1. aqueous cleavage of the Si-O bond of Si(OH)3-OGe(OH)3 (a cluster model of SiGe's oxide) by F⁻ with NH4⁺, 3 further explicit waters, etchant at 1 mol/L, its parts already together, associative path: ωB97M-V/SMD//B3LYP-D4 (remark: this method missed its lab check) Gibbs energy of the reactant complex relative to the separated reactants (25 °C) 2.2 kJ/mol, Gibbs energy of the first transition state relative to the separated reactants (Si-F forms, 25 °C) 31.3 kJ/mol, Gibbs energy of the intermediate relative to the separated reactants (adduct, 25 °C) 7.4 kJ/mol, Gibbs energy of the second transition state relative to the separated reactants (Si-O breaks, 25 °C) 41.6 kJ/mol, Gibbs energy of the product complex relative to the separated reactants (25 °C) 15.5 kJ/mol
2. aqueous cleavage of the Si-Si bond of SiF3-SiH2BH3⁻ (a cluster model of boron-doped silicon) by water, 3 further explicit waters, in pure water, associative path: LC-ωPBE-D3(BJ)/SMD//B3LYP-D4 (remark: this method missed its lab check) Gibbs energy of the reactant complex relative to the separated reactants (25 °C) 25.2 kJ/mol, Gibbs energy of the first transition state relative to the separated reactants (Si-O forms and 2 H transfers, 25 °C) 59.7 kJ/mol, Gibbs energy of the intermediate relative to the separated reactants (adduct, 25 °C) 40.5 kJ/mol, Gibbs energy of the second transition state relative to the separated reactants (Si-Si breaks and H transfer, 25 °C) 142.8 kJ/mol, Gibbs energy of the product complex relative to the separated reactants (25 °C) -69.4 kJ/mol
3. Cl2-mediated oxidation of the silicon model compound Si(SiH3)3–H at the Si–H bond in aqueous solution, 3 further explicit waters, etchant at 1 mol/L: PBE0-D3(BJ)/SMD//B3LYP-D4 (remark: this method missed its lab check) Gibbs energy of the reactant complex relative to the separated reactants (25 °C) 27.0 kJ/mol, Gibbs energy of the product complex relative to the separated reactants (25 °C) -288.1 kJ/mol
4. scission by aqueous OH⁻ of the Zr–N bond in a Zr(OH)3-NHZr(OH)3 cluster modeling the oxidized surface of zirconium nitride, 3 further explicit waters, etchant at 1 mol/L, hydrolysis: LC-ωPBE-D3(BJ)/SMD//B3LYP-D4 (remark: this method missed its lab check; includes the metal's uptake of water; the metal may hold too few waters; forms with a further bridge, which can be much lower, were left out) Gibbs energy of the reactant complex relative to the separated reactants (25 °C) -179.6 kJ/mol, Gibbs energy of the transition state relative to the separated reactants (Zr-N breaks, 25 °C) -118.7 kJ/mol, Gibbs energy of the product complex relative to the separated reactants (25 °C) -210.6 kJ/mol
5. reaction of H3PO4 with Si(OSiH3)F2–OSiH3 (model compound for SiO2) that cleaves the Si–O linkage in aqueous solution, no further explicit waters, etchant at 1 mol/L, associative path: DLPNO-CCSD(T)/CBS//B3LYP-D4 plus ωB97M-V/SMD solvation (remark: this method missed its lab check) Gibbs energy of the reactant complex relative to the separated reactants (25 °C) 29.8 kJ/mol, Gibbs energy of the first transition state relative to the separated reactants (Si-O forms, 25 °C) 50.8 kJ/mol, Gibbs energy of the intermediate relative to the separated reactants (adduct, 25 °C) 44.0 kJ/mol, Gibbs energy of the second transition state relative to the separated reactants (Si-O breaks and H transfer, 25 °C) 73.7 kJ/mol, Gibbs energy of the product complex relative to the separated reactants (25 °C) 43.2 kJ/mol
6. silicon nitride wet-etch step in which two HF molecules cleave the Si-N bond of the model cluster Si(NHSiH3)(NH2)2-NHSiH3 in water, 3 further explicit waters, etchant at 1 mol/L, its parts already together, associative path: r²SCAN-D4/SMD//B3LYP-D4 (remark: this method missed its lab check) Gibbs energy of the reactant complex relative to the separated reactants (25 °C) -15.6 kJ/mol, Gibbs energy of the first transition state relative to the separated reactants (Si-F forms and H transfer, 25 °C) 3.4 kJ/mol, Gibbs energy of the first intermediate relative to the separated reactants (adduct, 25 °C) -53.6 kJ/mol, Gibbs energy of the second transition state relative to the separated reactants (2 H transfers, 25 °C) -58.0 kJ/mol, Gibbs energy of the second intermediate relative to the separated reactants (adduct, 25 °C) -80.2 kJ/mol, Gibbs energy of the third transition state relative to the separated reactants (Si-F forms, 25 °C) -47.2 kJ/mol
7. F⁻-mediated splitting of Si(OH)2F-OSi(OH)3 (SiO2 model cluster) at its Si–O bond under aqueous conditions, 2 further explicit waters, etchant at 1 mol/L, associative path: LC-ωPBE-D3(BJ)/SMD//B3LYP-D4 (remark: this method missed its lab check) Gibbs energy of the reactant complex relative to the separated reactants (25 °C) -16.2 kJ/mol, Gibbs energy of the first transition state relative to the separated reactants (Si-F forms, 25 °C) 3.2 kJ/mol, Gibbs energy of the intermediate relative to the separated reactants (adduct, 25 °C) -17.3 kJ/mol, Gibbs energy of the second transition state relative to the separated reactants (Si-O breaks, 25 °C) 47.9 kJ/mol, Gibbs energy of the product complex relative to the separated reactants (25 °C) -10.3 kJ/mol
8. the aqueous cleavage of the Si-O bond of Si(OSiH3)F2-OSiH3 (a cluster model of SiO2) by F⁻, no further explicit waters, etchant at 1 mol/L, associative path: r²SCAN-D4/SMD//B3LYP-D4 (remark: this method missed its lab check; with so few waters the separated reactants lie too high, so the etchant seems too reactive) Gibbs energy of the reactant complex relative to the separated reactants (25 °C) 13.7 kJ/mol, Gibbs energy of the first transition state relative to the separated reactants (Si-F forms, 25 °C) 20.1 kJ/mol, Gibbs energy of the intermediate relative to the separated reactants (adduct, 25 °C) -98.1 kJ/mol, Gibbs energy of the product complex relative to the separated reactants (25 °C) 20.2 kJ/mol
9. OH⁻ attack, with N(CH3)4⁺ present, on the B-O bond of the BSG cluster B(OH)F-OSi(OH)3 in water, 3 further explicit waters, etchant at 1 mol/L, its parts already together, associative path: PBE0-D3(BJ)/SMD//B3LYP-D4 (remark: this method missed its lab check) Gibbs energy of the reactant complex relative to the separated reactants (25 °C) -34.2 kJ/mol, Gibbs energy of the first transition state relative to the separated reactants (B-O forms and H transfer, 25 °C) -9.7 kJ/mol, Gibbs energy of the intermediate relative to the separated reactants (adduct, 25 °C) -68.5 kJ/mol, Gibbs energy of the second transition state relative to the separated reactants (B-O breaks, 25 °C) -8.9 kJ/mol, Gibbs energy of the product complex relative to the separated reactants (25 °C) -43.8 kJ/mol
10. reaction GeH2(GeH3)-GeH3 + HF2⁻ (Ge-Ge cleavage, aqueous, Ge cluster model), no further explicit waters, etchant at 1 mol/L, direct path with no adduct: ωB97M-V/C-PCM//B3LYP-D4 (remark: this method missed its lab check; with so few waters the separated reactants lie too high, so the etchant seems too reactive) Gibbs energy of the reactant complex relative to the separated reactants (25 °C) 26.6 kJ/mol, Gibbs energy of the first transition state relative to the separated reactants (Ge-F forms and Ge-Ge breaks, 25 °C) 130.2 kJ/mol, Gibbs energy of the intermediate relative to the separated reactants (with the bond broken and a new group on the center, 25 °C) 120.6 kJ/mol, Gibbs energy of the second transition state relative to the separated reactants (H transfer, 25 °C) 126.9 kJ/mol, Gibbs energy of the product complex relative to the separated reactants (25 °C) 29.7 kJ/mol
11. the aqueous cleavage of the Zn-O bond of Zn(OH)(H2O)2-OZn(OH)(H2O)2 (a cluster model of an oxide of In, Ga, Zn or Sn, such as IGZO or ITO) by Cl⁻, 3 further explicit waters, etchant at 1 mol/L, a path on which the metal first binds the new group: r²SCAN-D4/SMD//B3LYP-D4 (remark: this method missed its lab check; includes the metal's uptake of water; the metal may hold too few waters; forms with a further bridge, which can be much lower, were left out) Gibbs energy of the reactant complex relative to the separated reactants (25 °C) -20.3 kJ/mol, Gibbs energy of the intermediate relative to the separated reactants (with the bond whole and a new group other than water on the metal, 25 °C) -46.2 kJ/mol
12. silicon–chlorine bond cleavage by HF in aqueous media on a halogen-etched silicon surface modeled as a Si(SiH3)3–Cl cluster, 2 further explicit waters, etchant at 1 mol/L, associative path: PBE0-D3(BJ)/SMD//B3LYP-D4 (remark: this method missed its lab check) Gibbs energy of the reactant complex relative to the separated reactants (25 °C) 34.3 kJ/mol, Gibbs energy of the first transition state relative to the separated reactants (Si-F forms and H transfer, 25 °C) 38.4 kJ/mol, Gibbs energy of the intermediate relative to the separated reactants (adduct, 25 °C) 34.2 kJ/mol, Gibbs energy of the second transition state relative to the separated reactants (Si-Cl breaks and H transfer, 25 °C) 68.7 kJ/mol, Gibbs energy of the product complex relative to the separated reactants (25 °C) 16.7 kJ/mol